According to r²SCAN+rVV10, a surface Ni atom (bonded to H and 9 Ni; level with the adsorbate-free surface's top heavy atom; one of 2 alike) beside the adsorbed product of the step N2H4 → NHNH2* + H* (N2H4 dissociates at a bond to H) on clean Ni(111) surface (coverage 1.20 × 10¹⁴ cm⁻²) (remark: the product may have lower forms) has a length of the Ni–H bond of 1.69 Å, a shortest Ni–Ni bond of 2.40 Å and a max. Ni-Ni bond distance of 2.48 Å.